rhombohedral KClF₆ [R3̄] by PBEsol → hole mass (harmonic mean over directions) 3.815 m_e, shear modulus (Hill average) 7.55 GPa, Young's modulus (Hill average) 19.46 GPa, elastic constant C11 23.95 GPa, elastic constant C12 9.45 GPa
α-SrSiO3 [C2/c], H substituting for O (site 4 of 5), 1 in 18 by HSE06 (remark: doubtful: it includes the strain energy of another functional's geometry) → substitution energy 7.31 eV